{"formula": "Ti5Se6Te4", "sg": "P-3m1", "xc": "HSE06 hybrid DFT", "remark": "doubtful: it includes the strain energy of another functional's geometry", "E_f [eV atom⁻¹]": -1.1}